Simulation summary

- low-density a-InGaZnO4 model with ρ = 5.24 g·cm⁻³, Ga atom (bonded to 4 O at 1.85 to 1.88 Å), quenched structure 1, no defects: HSE06 on r²SCAN geometries (remark: such values missed their lab check; a learned potential made the glass) ⁷¹Ga quadrupole coupling constant (C_Q) 4.9 MHz